Compound, Space group, Method, Formation enthalpy [eV per atom]
tetragonal Pd2CoCuIn8 intermetallic, I4/mmm, DFT (LDA), -0.24